Computed values

With r2SCAN+rVV10, we obtain for the band of the Si-N stretch of NH2 bonded to Hf and Si (4 modes per cell) at the reacting site after the step N-H* + Hf(OMe)4 → N-Hf(OMe)3* + MeOH on β-Si3N4(0001) with 6.0 NH2 and 6.0 NH per nm² (1.5 nm² cell) (remark: such values missed their lab check in r2SCAN+rVV10; the product may have lower forms) a min. harmonic freq. in the band of 792 cm^-1, a harmonic vibrational frequency of the band's highest mode of 838 cm^-1, a harmonic vibrational frequency for an electric field normal to the surface of 835 cm^-1 and a harmonic vibrational wavenumber for polarisation in the surface plane of 816 cm^-1. Calculations on oxygen interstitial (O_i) in a-In-Ga-Zn-O with In:Ga:Zn = 2:3:1 (mean over sites) with r2SCAN + transition-state theory (remark: a learned potential made the glass; not checked against measurements; it may sooner change its charge at some sites; a lower hop is often missed) yield a log10 of the lowest-barrier jump rate of the surplus oxide ion, s⁻¹, charge state -2, T = 100 °C of 1.4, a log10 of the lowest-barrier jump rate of the surplus oxide ion, s⁻¹, charge state -2, T = 250 °C of 4.7 and a log10 of the lowest-barrier jump rate of the surplus oxide ion, s⁻¹, charge state -2, T = 400 °C of 6.5. With r2SCAN+rVV10, we obtain for the reaction O-SiH(NMe2)2* + OH → O-SiH(NMe2)(OH)* + NMe2 (ligand's substitution by a radical; following O-H* + SiH(NMe2)3 → O-SiH(NMe2)2* + HNMe2; the grafted Si is bonded to one O of the surface) on (101)-oriented alpha-cristobalite SiO2 with a silanol number of 4.9 OH/nm2 (all single silanols) (1.63 nm² cell) a highest occupied level of the slab relative to the vacuum level before the reaction of -5.45 eV, a lowest unoccupied orbital energy of the unreacted slab on the vacuum scale of -1.02 eV and a change in outward electric dipole moment per cell on forming the activated complex from the unreacted surface of 0.24 e Å. With optB88-vdW//rev-vdW-DF2, we obtain for N(CH3)3 on the (001) face of Al/Cu-terminated η2-CuAl in the b < c < a setting (remark: the same calculation in rev-vdW-DF2 missed its lab check on binding energies) a Gibbs adsorption energy within the harmonic approximation at 200 °C and 10 Pa of -0.01 eV, a Gibbs adsorption energy within the harmonic approximation at 300 °C and 10 Pa of 0.25 eV and a Gibbs adsorption energy within the harmonic approximation at 400 °C and 10 Pa of 0.50 eV. Calculations on a surface Mo atom (bonded to 10 Mo, and to 3 C of the adsorbate; level with the adsorbate-free surface's top heavy atom) beside intact adsorbed RuCp2 on clean (110) surface of molybdenum (coverage 0.89 per nm²) with r2SCAN on r2SCAN+rVV10 geometries (remark: partly dissociated, with a bond stretched by over 18%) yield a ground-state Bader charge of Mo of 0.33 e and a Bader charge of Mo with the core hole (hole charge included) of -0.14 e. With ωB97X-D3(BJ), we obtain for the vapor-phase ligand metathesis of Zr(CH3)F3 with Al(CH3)3 giving Zr(CH3)2F2 and Al(CH3)2F a Zr–F bond distance (reacting bond, first reactant) of 1.90 Å, a Mayer bond index for the Zr-F bond that reacts in the first reactant of 0.91, a Zr partial charge in the first reactant (Hirshfeld scheme) of 0.96 e, a length of the aluminum–carbon bond that reacts in the second reactant of 1.96 Å, a Mayer bond order in reactant 2 of the Al–C bond involved in the reaction of 1.05 and a Hirshfeld charge on Al in the second reactant of 0.59 e. Calculations on a parallel bilayer of GaSe-type AlS on PtS2 in AbC AbbA stacking (sites lettered from the bottom, anions in capitals, strained to a common lattice) with rev-vdW-DF2 (remark: not checked against measurements) yield an interlayer spacing d (between the facing atomic planes) of 2.980 Å, a Δφ (electrostatic potential in vacuum, above minus below) of 275.9 mV, a frequency of the shearing vibration between rigid layers of 21.7 cm^-1 and a rigid-layer compressional mode frequency of 33.6 cm^-1. Calculations on the band of the Si-H stretch of SiH bonded to three Si (4 modes per cell) at the reacting site after the step BCl3(g) → BCl2* + Cl* (at two bonded surface atoms (bare Si and bare Si)) on otherwise H-covered Si(110) (1.3 nm² cell) with rev-vdW-DF2 (remark: the product may have lower forms) yield an intensity-weighted mean harmonic frequency of 2104 cm^-1.